DFT results

Q: What does harmonic transition-state theory on RPBE//rev-vdW-DF2 give for the surface reaction HCOO_ads → HCO_ads + O_ads on single-crystal Ir(111)?
A: The log10(k_1/s⁻¹), forward step, T = 200 °C is -4.1, the log10(k_1/s⁻¹), forward step, T = 300 °C is -1.1, the log10(k_1/s⁻¹), forward step, T = 400 °C is 0.9 and the log10 of the reverse rate coefficient in s⁻¹ per surface site at 300 °C, for unit coverages of the reacting species is 3.8.

Q: What does HSE06 on r²SCAN geometries give for an O atom (bonded to 2 In and 1 Zn; 2.90 Å from the defect) at an O vacancy holding one H (charge -1; as H on metal; the missing O was bonded to 2 In and 2 Zn; nearest metals In at 1.7 Å, Zn at 1.8 Å, In at 2.1 Å, Zn at 2.3 Å and Ga at 3.4 Å) in low-density amorphous structure of InGaZnO4 at 5.24 grams per cubic centimetre (remark: such values missed their lab check; a learned potential made the glass; it may ionize in a larger cell; metals trap two of the electrons, and in HSE06 such forms are almost never as stable as charge +1)?
A: The electric quadrupole coupling constant C_Q of the O-17 nucleus is 6.15 MHz.

Task: estimate the ωB97M-V/C-PCM//B3LYP-D4 result for the attack of H3PO4(aq) that breaks the Si–N bond of Si(NH2)3-NHSi(OH)3 (a cluster representing silicon nitride) (3 additional explicit water molecules, 1 M etchant, associative mechanism) (remark: this method missed its lab check).
Answer: ΔG of the reactant complex vs. separated reactants (25 °C) -19.5 kJ/mol, free energy of TS1 (Si–O formation with H transfer) relative to the isolated reactants at 25 °C 1.4 kJ/mol, ΔG for forming the first intermediate, an adduct, from the separate reactants at 25 °C -80.4 kJ/mol, ΔG of TS2 vs. separated reactants (H transfer, 25 °C) -16.8 kJ/mol, Gibbs free energy of the second intermediate (adduct) relative to the separated reactants at 25 °C -32.9 kJ/mol and Gibbs free energy of the third intermediate (adduct) relative to the separated reactants at 25 °C -49.9 kJ/mol

Task: estimate the rev-vdW-DF2//r²SCAN+rVV10 result for RuO4 adsorbed on 4H-SiC(0001) with each outermost Si atom capped by a single OH (0.98 nm² supercell) (remark: not checked against measurements; an electron probably moves on adsorption; on the hexagonally stacked one of this polytype's two terraces).
Answer: adsorption energy for molecular (undissociated) adsorption, negative if favorable -0.27 eV

Q: What does RPBE//rev-vdW-DF2 give for the elementary step SiCl2OC(CH3)(CHC(CH3)(O))* → SiClOC(CH3)(CHC(CH3)(O))* + Cl* over the Co/Si-terminated CoSi(100) slab (remark: not checked against measurements)?
A: The energy change of the surface reaction, each species adsorbed on its own is 0.52 eV.

Task: estimate the transition-state theory on RPBE with r²SCAN+rVV10's prefactor result for a single Rh adatom on Mo(110), with half a layer of O in threefold hollows (2×1) (remark: the same calculation in r2SCAN+rVV10 missed its lab check on barriers; the adatom is metastable, as it's lower once it enters or rearranges the surface).
Answer: Γ_hop per path in the easiest direction at 25 °C 0.19 s⁻¹, Γ_hop per path in the easiest direction at 100 °C 85 s⁻¹, Γ_hop per path in the easiest direction at 250 °C 88000 s⁻¹ and Γ_hop per path in the easiest direction at 400 °C 4.1e+06 s⁻¹

Task: estimate the RPBE on rescaled r²SCAN geometries result for a free-standing 1.24 nm thick (111) film of Cu (Fm-3m) (6 atomic layers, with 9 N atoms/nm² adsorbed in an ordered layer on the top face, 300 K, current along [10-1]) (remark: not checked against measurements).
Answer: width-normalized ballistic conductance at ΔE_F = -0.2 eV 11.5 G₀/nm, width-normalized ballistic conductance at ΔE_F = -0.1 eV 11.8 G₀/nm, width-normalized ballistic conductance at ΔE_F = +0.1 eV 11.0 G₀/nm and width-normalized ballistic conductance at ΔE_F = +0.2 eV 10.5 G₀/nm

Q: What does HSE06 ΔSCF on r²SCAN geometries give for the O atom (of those within 4 Å) whose 1s level changes most at interstitial H (charge -1) in non-crystalline In–Ga–Zn oxide with [In]:[Ga]:[Zn] = 1:1:2 (remark: not checked against measurements; a learned potential made the glass; some sites include a lasting rearrangement of the glass; most sites probably have a lower form)?
A: The 1σ scatter in ΔE_B(O 1s) over 21 sites is 0.34 eV.

Task: estimate the r²SCAN+rVV10 result for Al adatom on free-standing single-layer 1T-PtSe2 with a V_Pt monovacancy (remark: not checked against measurements; a trap on the path costs more to leave; from below, a trap on the path costs more to leave; leaving the opening costs more).
Answer: out-of-plane diffusion barrier across the sheet from the top side, from the landing site 0.25 eV and penetration barrier from below, relative to the landing site 2.22 eV

Task: estimate the B2GP-PLYP-D3(BJ)//ωB97X-D3(BJ) result for the gas-phase dissociative ionization e⁻ + YMe2(OH) → YMe2⁺ + OH + 2 e⁻ (remark: not checked against measurements).
Answer: thermochemical threshold at 0 K 11.16 eV

Task: estimate the r²SCAN+rVV10 result for the reaction SnCl4(g) + H* → SnCl3* + HCl(g) (exchange with a surface group; the two bonds swap partners) at a surface Si atom on hydrogen-passivated silicon (001) surface with 2×1 periodicity (2.36 nm² surface cell) (remark: not checked against measurements; other bonds change too).
Answer: E_rxn (separated products vs. separated reactants) -0.31 eV, reaction energy ΔE, separated reactants → adsorbed products (before desorption) -0.58 eV and desorption energy of the gaseous product 0.27 eV

Task: estimate the r²SCAN + transition-state theory with r²SCAN vibrations result for interstitial Mo in Mo5Si3 (I4/mcm) (remark: this method missed its lab check on diffusion in compounds; its lowest form is Mo on Si's site plus Si interstitial).
Answer: log10 of the defect diffusion coefficient along the c axis in cm²/s at 300 °C -15.0